{"formula": "CdHgTe₂(112̄0) surface", "sg": "P3m1, #156", "case": "t_film = 4.6 Å", "xc": "PBEsol", "mean distance to the nearest neighbour [Å]": 2.728, "distance between the film's outermost nuclei [Å]": 2.789, "shortest distance between two atoms [Å]": 2.722}
{"formula": "AgP2BiSe6", "sg": "R-3", "case": "sheet, 4 layers", "xc": "PBE+D3(BJ)", "cleavage energy [J/m2]": 0.38}